4-cation-layer free-standing (110) slab of α-PbO₂-structured GeO₂ (Pbcn), reference cell for hkl: 4.3 × 5.3 × 4.8 Å, adsorbate loading per face: 2 HF per 33 Å² | r2SCAN+rVV10 (remark: not checked against measurements) | surface stress component parallel to the 4.77 Å lattice vector (positive = tensile): -1.57 N/m | surface stress perpendicular to the 4.77 Å cell edge (tensile positive): -0.04 N/m | surface shear stress magnitude along the 4.77 Å cell vector: 0.00 N/m